DFT results

formula, symmetry, case, theory, remark, result
Mo3S3Se2Te, "P3m1, #156", -, LDA, -, V/N 19 Å³ per atom
CdIn2SiO6, R-3, -, AM05, -, electron effective mass 0.19 m_e
intermetallic TiFeNiAl, "F-43m, #216", +4.5% biaxial strain in the (001) plane, EAM (force field), -, wavenumber of the lowest-lying optical phonon at the Brillouin zone centre (negative if imaginary) 162.8 cm-1
cobalt nitride Co3N, "P-6m2, #187", -, WC, -, density of states within about 0.2 eV of the Fermi energy 0.704 states/eV per atom; average Fermi velocity 2.452 10⁵ m/s; spin polarisation near the Fermi level -69.02 %; largest local spin magnetic moment μ_spin 1.913 Bohr magnetons
Cu2Ga2Se3S, "C2, #5", at 3 GPa, PBEsol, -, wavenumber of the lowest-lying optical phonon at the Brillouin zone centre (negative if imaginary) 60.35 cm-1
MnGa4, Im-3m, -, PET-OMat-S (machine-learned potential), -, formation energy -0.2 eV per atom
manganese silver sulfide MnAg3S4, "I-42m, #121", -, r2SCAN, -, formation energy -0.3 eV per atom
BaNbAuAs2, I-4m2, on the lattice of BaNbNiAs2, HSE06, -, density of states within about 0.2 eV of the Fermi energy 0.690 states/eV per atom
TaVN2, P-6, -, PET-OMat-S (machine-learned potential), without LO-TO splitting, maximum zone-center phonon frequency (no LO-TO splitting) 713 cm-1
lutetium yttrium oxide Lu5YO9, "P31m, #157", on the lattice of La5YO9, r2SCAN, -, calculated lowest direct bandgap 3.596 eV
Ba2Ga2TaNbO10, "P-1, #2", -1.2% biaxial strain in the (001) plane, HSE06, -, calculated E_gap 4.7 eV
zirconium nitride Zr3N2, "R-3m, #166", at 4.5 GPa, r2SCAN, -, calculated E_gap 0.0 eV
Ge5SnS5Te, "P3m1, #156", -1.2% biaxial strain in the (0001) plane, r2SCAN+rVV10, doubtful: it relaxed to a cell whose proportions differ from the given one's by over 8%, wavenumber of the lowest-lying optical phonon at the Brillouin zone centre (negative if imaginary) 16.89 cm-1
Zr4CoCu, Cmmm, -, MACE-MPA-0 (machine-learned potential), -, V/N 19 Å³ per atom
ZrVGe, P4/nmm, -, HSE12s, -, calculated E_gap 0.0 eV
AlGa2NAs2, Imm2, "+2.25% uniaxial strain along [100], other dimensions held", HSE06, -, calculated E_gap 0.4 eV
InHCl, I4/mmm, -, PBEsol, -, V/N 25 Å³ per atom
Ag2Ga2SSe3, "C2, #5", -, r2SCAN, -, theoretical density 5.420 g/cm3; average nearest-neighbor distance ⟨d_NN⟩ 2.401 Å; a 12.29 Å; b lattice parameter 6.011 Å; c-axis length 5.884 Å; β (conventional cell) 118.4 degrees
Pt2P3N, "P2_1, #4", -, HSE06, -, theoretical density 9.876 g/cm3; average nearest-neighbor distance ⟨d_NN⟩ 2.039 Å; a 5.490 Å; b lattice parameter 5.505 Å; c-axis length 5.531 Å; β (conventional cell) 90.83 degrees
kesterite-type Cu2ZnGeTe4, -, -, BLYP, -, V/N 30 Å³ per atom
ScV3O4Br4, "Fmm2, #42", -, r2SCAN+D3(BJ)-ATM, -, magnetization M 0.5 μ_B/atom
titanium tungsten silicide TiWSi, "P4/nmm, #129", -, MVS, -, density of states within about 0.2 eV of the Fermi energy 0.627 states/eV per atom
InAl2GaP2Sb2, "Pm, #6", -, PET-OMAD-S (machine-learned potential), without LO-TO splitting, maximum zone-center phonon frequency (no LO-TO splitting) 424 cm-1
barium hafnium zirconium oxide Ba2HfZrO6, "Fm-3m, #225", -3% biaxial strain in the (001) plane, r2SCAN, -, calculated E_gap 3.9 eV